an isolated pair of neutral Ti and Ta atoms, lowest electronic state found, spin-unrestricted
functional: scalar-relativistic r²SCAN
number of excess majority-spin electrons at a distance of 0.7 Å: 1
number of excess majority-spin electrons at a distance of 0.8 Å: 1
number of excess majority-spin electrons at a distance of 0.9 Å: 1
number of excess majority-spin electrons at a distance of 1 Å: 1
number of excess majority-spin electrons at a distance of 1.1 Å: 1
number of excess majority-spin electrons at a distance of 1.2 Å: 1

Li + Sr system (two neutral atoms in free space), most stable electronic state found within the spin-unrestricted approach
functional: scalar-relativistic r²SCAN
number of excess majority-spin electrons at a distance of 1.4 Å: 3
number of excess majority-spin electrons at a distance of 1.5 Å: 3
number of excess majority-spin electrons at a distance of 1.6 Å: 3
number of excess majority-spin electrons at a distance of 2.8 Å: 1
number of excess majority-spin electrons at a distance of 3 Å: 1

Ne + Fe system (two neutral atoms in free space), most stable electronic state found within the spin-unrestricted approach
functional: scalar-relativistic LDA
remark: unlike r2SCAN's
number of excess majority-spin electrons at a distance of 0.25 Å: 0.00
number of excess majority-spin electrons at a distance of 1.3 Å: 2

an isolated pair of neutral Au atoms, lowest electronic state found, spin-unrestricted
functional: scalar-relativistic r²SCAN
number of excess majority-spin electrons at a distance of 1.1 Å: 4
number of excess majority-spin electrons at a distance of 1.2 Å: 4
number of excess majority-spin electrons at a distance of 1.4 Å: 0.00
number of excess majority-spin electrons at a distance of 1.5 Å: 0.00
number of excess majority-spin electrons at a distance of 1.6 Å: 0.00
number of excess majority-spin electrons at a distance of 1.8 Å: 0.00